Simulation summary

We ran r2SCAN+rVV10 on monoclinic K2AgAuCl6 (C2/m) and found that its distance between the nearest gold and chlorine atoms is 2.33 Å, its distance between the nearest silver and chlorine atoms is 2.42 Å and its distance between the nearest potassium and chlorine atoms is 3.18 Å.

We ran r2SCAN+U on monoclinic Sr3FeTa2O9 (C2/m) and found that its distance between the nearest tantalum and oxygen atoms is 1.91 Å, its distance between the nearest iron and oxygen atoms is 2.07 Å and its distance between the nearest strontium and oxygen atoms is 2.78 Å.